| crystal | symmetry | case | theory | remark | ionization potential (IP) [eV] | measured |
|---|---|---|---|---|---|---|
| BiSbSTe2 | R3m, No. 160 | freestanding sheet, 2-layer-thick film | MS2 | doubtful | 4.42 | - |
| WMoS3Se | - | freestanding sheet | DFT-PBE | doubtful | 5.88 | - |
| TiO2-II | Pbcn, No. 60 | (100)-oriented surface, 9.1 Å thick film | DFT (LDA) | - | 8.05 | TiO2 (phase not stated): ionisation energy 7.3 eV |
| Ge | - | (111)-oriented surface, film thickness: 16.4 Å, termination: H | DFT (LDA) | - | 3.90 | - |